Simulation summary

hafnium diboride (space group P6/mmm, No. 191), N trapped at a vacancy of Hf, N next to 2 B
functional: DFT-r2SCAN
minimum N-B distance: 1.53 Å
off-center displacement of N from the vacancy at the nearest ideal Hf site: 1.30 Å